## CGe5Si4 (Imm2), neutral silicon vacancy (V(Si)) (site 2 of 4), vs. pure elements, 50 atoms/cell
HSE06 results
remark: doubtful: it includes the strain energy of another functional's geometry
defect formation energy: 2.9 eV

## ordered Ba0.5Sr0.5Au2 (P6/mmm), neutral gold vacancy (V(Au)), vs. pure elements, 24 atoms/cell
r2SCAN+D4 results
defect formation energy: 1.1 eV

## TlCoCl3 (thallium cobalt trichloride) (P63/mmc), (10-10) surface plane, 11.7 Å thin film
HSE06 results
remark: doubtful: the cells may be in different spin or electronic states, so their differences needn't come from the stated change
computed band gap: 3.9 eV

## TiCu2Ge (P4/mmm)
r2SCAN+D3(BJ)-ATM+SOC results
density of states within about 0.4 eV of the Fermi level: 0.547 states/eV per atom

## NbV4W5(110) surface (P4/mmm), 4.4 Å thin film
r2SCAN+SOC results
remark: doubtful: it includes the strain energy of another functional's geometry
surface energy: 3.1 J/m²

## Ir3La2Si4Ti (P-4m2), neutral iridium vacancy (V(Ir)) (5-fold site), simulation box of 30 atoms
HISS results
density of states within about 0.4 eV of the Fermi level: 0.445 states/eV per atom

## ordered MgSnP0.5As1.5 (C2), tellurium substituting for phosphorus (Te(P)), 1 out of 4
HSE06 results
computed widest gap near the Fermi level: 1.248 eV
computed gap between filled and empty levels: 0.000 eV

## Ag2LaPd5 (C2/m), gold substituting for palladium (Au(Pd)) (next to 4 Ag, 2 La and 6 Pd), 1 out of 20
r2SCAN results
lattice constant a: 5.963 Å
lattice constant b: 5.961 Å
lattice constant c: 8.382 Å
mean distance from the doped site to its 12 nearest neighbours: 2.932 Å
change in volume per atom: 0.518 %

## GdS2Tl (R-3m), neutral sulfur vacancy (V(S)), simulation box of 28 atoms
PBEsol results
net spin moment of the cell: 49 μB
largest spin moment on one atom: 6.908 μB

## YSc3Sb4 (Cmmm)
PBEsol results
density of states within about 0.4 eV of the Fermi level: 0.195 states/eV per atom

## Bi2MgO4 (C2/m)
HSE06 results
lattice constant a: 10.34 Å
lattice constant b: 3.365 Å
lattice constant c: 6.722 Å

## AgCuS6 (C2/m), free-standing 2D crystal, 2L
HSE06+D3(BJ) results
computed band gap: 0.0 eV

## AuFePd2 (P4/mmm)
EAM (force field) results
lowest optical phonon at the zone centre (negative if imaginary): 85.12 cm⁻¹

## tetragonal zinc orthotitanate, tellurium substituting for zinc (Te(Zn)) (6-fold site), 1 out of 8
r2SCAN results
lattice constant a: 6.073 Å
lattice constant c: 8.547 Å
mean distance from the doped site to its 6 nearest neighbours: 2.175 Å
change in volume per atom: 4.487 %

## LaNiPtScZn4 (Amm2)
HSE06 results
energy of formation: -0.5 eV per atom

## AlN6Sc4Y (P3m1), neutral yttrium vacancy (V(Y)), vs. pure elements, 48 atoms/cell
r2SCAN+D3(BJ)-ATM results
defect formation energy: 8.7 eV

## GeTi3 (Pm-3n), antimony substituting for germanium (Sb(Ge)), 1 out of 8
r2SCAN+rVV10+SOC results
substitution energy: 0.1 eV

## BaGaGeH (P3m1), neutral H vacancy, 36-atom cell
MS0 results
computed gap between filled and empty levels: 0.000 eV

## C3Mo2V2(001) surface (C2/m), 5.1 Å thin film
PET-MAD-S 1.6 (machine-learned potential) results
surface energy: 2.5 J/m²

## Pt2ScZn (P63/mmc)
r2SCAN+SOC results
computed band gap: 0.0 eV

## Cu2PbS2Se (Cm)
r2SCAN results
density: 5.984 g/cm³
mean distance to the nearest neighbour: 2.353 Å
mean distance from Pb to its 4 nearest neighbours: 2.720 Å

## Cr5InV6 (Immm)
HSE12s results
density of states within about 0.4 eV of the Fermi level: 0.618 states/eV per atom

## C3Hf6N4Zr (C2/m), neutral carbon self-interstitial (C(i)), simulation box of 42 atoms
mBEEF results
density of states within about 0.4 eV of the Fermi level: 0.240 states/eV per atom

## Al4Hf2NbC6 (R-3m), W substituting for Hf, 1 in 8
r2SCAN results
density of states within about 0.4 eV of the Fermi level: 0.172 states/eV per atom